## an isolated pair of neutral La and Pb atoms, lowest electronic state found
scalar-relativistic r2SCAN results
energy difference ΔE between the second-lowest and lowest electronic configurations found at a separation of 0.4 Å: 0.29 eV
energy difference ΔE between the second-lowest and lowest electronic configurations found at a separation of 0.45 Å: 0.40 eV
energy difference ΔE between the second-lowest and lowest electronic configurations found at a separation of 0.5 Å: 0.08 eV
energy difference ΔE between the second-lowest and lowest electronic configurations found at a separation of 0.7 Å: 0.98 eV
energy difference ΔE between the second-lowest and lowest electronic configurations found at a separation of 0.8 Å: 0.27 eV
energy difference ΔE between the second-lowest and lowest electronic configurations found at a separation of 0.9 Å: 0.10 eV

## two-atom system of uncharged Lu and Hg in free space, lowest electronic state identified
scalar-relativistic r2SCAN results
energy difference ΔE between the second-lowest and lowest electronic configurations found at a separation of 1 Å: 0.05 eV
energy difference ΔE between the second-lowest and lowest electronic configurations found at a separation of 1.1 Å: 0.33 eV
energy difference ΔE between the second-lowest and lowest electronic configurations found at a separation of 1.2 Å: 0.52 eV
energy difference ΔE between the second-lowest and lowest electronic configurations found at a separation of 1.3 Å: 0.74 eV
energy difference ΔE between the second-lowest and lowest electronic configurations found at a separation of 1.4 Å: 0.93 eV
energy difference ΔE between the second-lowest and lowest electronic configurations found at a separation of 1.5 Å: 0.53 eV